formula	space group	system	method	result
MgZn2O3	Cm	+2.4% biaxial strain in the (100) plane	SevenNet-0 (machine-learned potential)	strain energy E<sub>s</sub> 7.696 meV atom⁻¹; average of the two in-plane principal stresses (tension taken as positive) 4.142 GPa
Cd<sub>2</sub>B<sub>2</sub>O<sub>5</sub>	P-1	(010) biaxial strain, ε<sub>∥</sub> = +1.5%, ε<sub>⊥</sub> = 0	PET-OMAD-S (machine-learned potential)	strain energy E<sub>s</sub> 4.052 meV atom⁻¹; average of the two in-plane principal stresses (tension taken as positive) 3.578 GPa
Sc<sub>2</sub>AlN<sub>3</sub> (scandium aluminum nitride)	I4/mmm	+3% strain applied along the [110] axis	PBE	strain energy E<sub>s</sub> 8.056 meV atom⁻¹; uniaxial tensile stress (negative in compression) 7.856 GPa
MnFe2Ni9	Cmmm	-1.5% biaxial strain in the (100) plane	PET-OMat-S (machine-learned potential)	strain energy E<sub>s</sub> 5.723 meV atom⁻¹; average of the two in-plane principal stresses (tension taken as positive) -5.585 GPa